Calculated properties

[HSE06+D3] PbI2 (space group P63/mmc): ΔE_f = -0.6 eV/atom; vs experimental value: PbI2 (CdI2 type, P-3m1): formation enthalpy -41.85 kcal/mol (298 K)